| Formula | System | Method | log10 of the reverse reaction rate per site in s⁻¹ at unit coverages and 300 °C | Reactive sticking coefficient at 300 °C (log10) |
|---|---|---|---|---|
| reaction chd* → cyclo[CH2CHCHCHCHCH]* + H* on Si-terminated C54-TiSi2(111) | chd: 1,3-cyclohexadiene | harmonic transition-state theory on RPBE//rev-vdW-DF2 | 7.9 | -13.2 |